{"formula": "NiRhSb2Ti2", "sg": "No. 160", "case": "Sb-site P (next to 3 Ni, 1 Rh and 6 Ti), 1/8 substitution", "xc": "r²SCAN", "lattice parameter a [angstrom]": 4.217, "cell parameter along the c axis [angstrom]": 20.76, "average bond length at the dopant site (10 nearest neighbors) [angstrom]": 2.684, "change in average atomic volume [%]": -2.054}